KTi₂OTe₂ (space group P4/mmm, no. 123); r2SCAN+rVV10; shear modulus μ 30 GPa; Young's modulus E 75 GPa
Mo₄FeCo₃Si₄ (space group Pm, no. 6); DFT (r2SCAN); shear modulus μ 155 GPa; Young's modulus E 387 GPa